First-principles data

A (112̄0) slab of In₂CO (P3m1) (5.6 Å thin film) was studied in PBE, where its surface formation energy equals 0.94 J m⁻².

Within MACE-MPA-0 (machine-learned potential), the (001) surface of CrB (Cmcm) (8.7 Å film) is found to have a surface formation energy of 3.62 J m⁻².

Within PBE, the (11-20) surface of CoAuSi4 (R-3m) (7.8 Å film) is found to have a surface formation energy of 1.01 J m⁻².

Within PBE, a (010) slab of FeB-type YNi (Pnma) (8.2 Å thin film) (remark: doubtful: it includes the strain energy of another functional's geometry) is found to have a surface formation energy of 1.27 J m⁻².

Within PBEsol, the (010) surface of Sr3Fe2O5 (Immm) (7.6 Å film) is found to have a surface formation energy of 0.99 J m⁻².

The (111) surface of fluorite-type CoSi2 (Fm-3m) (15.3 Å film) was studied in PBE (remark: doubtful: it includes the strain energy of another functional's geometry), where its surface formation energy equals 1.45 J m⁻².

Within PET-OMat-S (machine-learned potential), a (010) slab of WSiGe (Pmmn) (16.0 Å thin film) is found to have a surface formation energy of 1.64 J m⁻².

A (112̄0) slab of cadmium zinc sulfide CdZnS₂ (P3m1) (8.0 Å thin film) was studied in Stillinger-Weber (force field), where its surface formation energy equals 1.01 J m⁻².

A (100) slab of zirconium titanium nitride ZrTi₂N₃ (C2/m) (13.0 Å thin film) was studied in LDA (remark: doubtful: it includes the strain energy of another functional's geometry), where its surface formation energy equals 1.54 J m⁻².

Within PBE, a (010) slab of intermetallic Ag₂CdSn (P2₁/m) (9.6 Å thin film) is found to have a surface formation energy of 0.44 J m⁻².

Within PBEsol, a (001) slab of rutile hafnium oxide (6.4 Å thin film) is found to have a surface formation energy of 1.72 J m⁻².

Within PBE, a (112̄0) slab of Ga₃AlAs₃Sb (P3m1) (4.1 Å thin film) is found to have a surface formation energy of 0.40 J m⁻².

A (0001) slab of C40 tantalum disilicide (8.8 Å thin film) was studied in PET-OMAD-S (machine-learned potential), where its surface formation energy equals 2.27 J m⁻².

Within WC, a (100) slab of magnesium zinc telluride MgZn₂Te₃ (Imm2) (4.4 Å thin film) (remark: doubtful: it includes the strain energy of another functional's geometry) is found to have a surface formation energy of 0.34 J m⁻².

Within CHGNet 0.3.0 (machine-learned potential), a (110) slab of magnesium zinc oxide MgZnO₂ (P4/mmm) (17.0 Å thin film) is found to have a surface formation energy of 0.56 J m⁻².

Within PBE, a (010) slab of hafnium palladium silicide HfPdSi (Pnma) (7.8 Å thin film) is found to have a surface formation energy of 2.25 J m⁻².